First-principles data

| Crystal | Symmetry | Case | Functional | Remark | ΔE relative to the C2/c configuration [meV atom⁻¹] |
|---|---|---|---|---|---|
| lithium metatitanate (Li2TiO3) | C2/m | 39% unlike-species pairs, C2/m ordering | GGA-PBE | - | 222.0 |
| lithium hafnate (Li2HfO3) | Immm | - | GGA-PBE | doubtful: it includes the strain energy of another functional's geometry | 10.97 |